Computed values

| Crystal | Case | Functional | Remark | Enthalpy at 298 K relative to the separated reactants [kJ/mol] |
|---|---|---|---|---|
| prereaction complex for gas-phase formation of AlI<sub>3</sub> and HF from AlFI<sub>2</sub> and HI by protonolysis | singlet | ωB97M-V//ωB97X-D3(BJ) | not checked against measurements | -30.6 |
| reactant complex of the gas-phase ligand exchange Al(CH3)2Cl + Al(N(CH3)2)3 → Al(N(CH3)2)(CH3)2 + Al(N(CH3)2)2Cl | singlet | PBE0-D3(BJ)//ωB97X-D3(BJ) | not checked against measurements | -153.2 |
| reactant complex of the gas-phase ligand exchange PtH2(CH3)Cp + BH3 → PtH3Cp + BH2CH3 | singlet | PW6B95-D3(BJ)//ωB97X-D3(BJ) | not checked against measurements | -43.5 |
| the reactant complex of the gas-phase ligand exchange MoI4 + SiH2Cl2 → MoHI3 + SiHCl2I | triplet | r2SCAN-D4//ωB97X-D3(BJ) | not checked against measurements | -4.4 |
| the reactant complex of the gas-phase protolysis RuF5 + CH3OH → Ru(CH3O)F4 + HF | quartet | PBE0-D3(BJ)//ωB97X-D3(BJ) | not checked against measurements | -156.5 |
| RhH(CO)<sub>4</sub>···NH<sub>2</sub> pre-reaction complex for gas-phase abstraction leading to Rh(CO)<sub>4</sub> + NH<sub>3</sub> | doublet | ωB97M-V//ωB97X-D3(BJ) | not checked against measurements | -7.0 |
| product-side complex on the gas-phase ligand-exchange pathway from SiF<sub>3</sub>CH<sub>3</sub> + Al(CH<sub>3</sub>)<sub>3</sub> to SiF<sub>2</sub>(CH<sub>3</sub>)<sub>2</sub> + Al(CH<sub>3</sub>)<sub>2</sub>F | singlet | PW6B95-D3(BJ)//ωB97X-D3(BJ) | not checked against measurements | -110.2 |
| the product complex of the gas-phase ligand exchange NbHF4 + AlH3 → NbH2F3 + AlH2F | singlet | PW6B95-D3(BJ)//ωB97X-D3(BJ) | not checked against measurements | -171.2 |